DFT results

Ba2MgAu6Si [R-3m], (11-20) surface, 10.1 Å film by r²SCAN+SOC (remark: doubtful) → mean density of states in a window of roughly ±0.2 eV centred on E_F 0.405 states/eV per atom
Sr-Ca-Ir compound Sr2Ca6Ir [Fm-3m], (111) surface plane, 13.0 Å thick film by optB88-vdW (remark: doubtful) → mean density of states in a window of roughly ±0.2 eV centred on E_F 0.595 states/eV per atom
Ir2In3, (0001) film, about 11 Å thick by HSE06 → mean density of states in a window of roughly ±0.2 eV centred on E_F 0.447 states/eV per atom
Sr-Pd-Bi compound SrPd2Bi [Pna2_1], (010) surface plane, 9.7 Å thick film by WC → mean density of states in a window of roughly ±0.2 eV centred on E_F 0.520 states/eV per atom
MgPtPd4 [Cmmm], (100) surface, 7.8 Å film by mBEEF → mean density of states in a window of roughly ±0.2 eV centred on E_F 1.067 states/eV per atom
Pt-Pd-Cu compound PtPd4Cu4 [I4/mmm], (001) surface plane, 3.7 Å thick film by r²SCAN+rVV10 → mean density of states in a window of roughly ±0.2 eV centred on E_F 0.972 states/eV per atom
MnGaSi (manganese gallium silicide) [I4/mmm], (101) surface plane, 8.7 Å thick film by LDA → mean density of states in a window of roughly ±0.2 eV centred on E_F 0.562 states/eV per atom, DOS spin polarization near E_F 10.79 %, largest atomic spin magnetic moment 3.910 μ_B
Y-Sc-Pd compound YScPd2 [P4/mmm], (110) surface plane, 4.7 Å thick film by MS-PBEl (remark: doubtful) → mean density of states in a window of roughly ±0.2 eV centred on E_F 0.793 states/eV per atom
Sr-Ni compound Sr2Ni3, (100) slab, roughly 8 Å in thickness, outermost Sr sites occupied by Ca by HISS (remark: doubtful: the cells may be in different spin or electronic states, so their differences needn't come from the stated change) → mean density of states in a window of roughly ±0.2 eV centred on E_F 0.329 states/eV per atom
ZrVS2Se2 [P2/m] by r²SCAN+D3(BJ) → mean density of states in a window of roughly ±0.2 eV centred on E_F 0.333 states/eV per atom, DOS spin polarization near E_F 72.83 %, largest atomic spin magnetic moment 1.331 μ_B
Mg-V-Ru compound MgV5Ru6, (001) slab, parent-cubic {110} orientation, with a thickness of about 13 Å by AM05 → mean density of states in a window of roughly ±0.2 eV centred on E_F 0.875 states/eV per atom
Hf6CuTe2 (hafnium copper telluride) [P-62m], (10-10) surface plane, 6.5 Å thick film by HSE06 → mean density of states in a window of roughly ±0.2 eV centred on E_F 0.852 states/eV per atom
TiSiNbGe3(100) [C2], 8.6 Å thick film by r2SCAN → mean density of states in a window of roughly ±0.2 eV centred on E_F 0.524 states/eV per atom
Y5N [R-3m], (11-20) surface, 6.9 Å film by PBEsol → mean density of states in a window of roughly ±0.2 eV centred on E_F 1.405 states/eV per atom
BaPd2Au [R-3m], (10-10) surface, 4.0 Å film by HSE06 → mean density of states in a window of roughly ±0.2 eV centred on E_F 0.330 states/eV per atom
Zr-Pd-Ga compound Zr2PdGa [P4/mmm], (110) surface plane, 4.3 Å thick film by WC → mean density of states in a window of roughly ±0.2 eV centred on E_F 1.610 states/eV per atom
V2ZnN [R-3m], (11-20) surface, 5.7 Å film by PBEsol → mean density of states in a window of roughly ±0.2 eV centred on E_F 0.939 states/eV per atom
La2InGa [Fm-3m] by HSE06 → mean density of states in a window of roughly ±0.2 eV centred on E_F 0.356 states/eV per atom, mean magnitude of the group velocity on the Fermi surface 5.151 10⁵ m/s
CoSi (cobalt silicide) [Pnma], (100) surface plane, 10.6 Å thick film by HSE06 → mean density of states in a window of roughly ±0.2 eV centred on E_F 0.200 states/eV per atom, DOS spin polarization near E_F 28.36 %, largest atomic spin magnetic moment 1.651 μ_B
BaLa2Se3 (barium lanthanum selenide) [P-3m1], (10-10) surface plane, 7.5 Å thick film by PBEsol → mean density of states in a window of roughly ±0.2 eV centred on E_F 1.071 states/eV per atom
Zr2C (zirconium carbide) [R-3m], (10-11) surface plane, 11.3 Å thick film by WC → mean density of states in a window of roughly ±0.2 eV centred on E_F 0.706 states/eV per atom
Co-Cu-Sn compound CoCu5Sn6 [R-3], (11-20) surface plane, 3.5 Å thick film by LDA (remark: doubtful) → mean density of states in a window of roughly ±0.2 eV centred on E_F 0.497 states/eV per atom
V2MoS6 (vanadium molybdenum sulfide) [C2/m], nanosheet, 1 ML by r2SCAN → mean density of states in a window of roughly ±0.2 eV centred on E_F 0.380 states/eV per atom
La-Ag-Sn compound La4Ag3Sn [I4/mmm], (100) surface plane, 8.1 Å thick film by r2SCAN → mean density of states in a window of roughly ±0.2 eV centred on E_F 0.982 states/eV per atom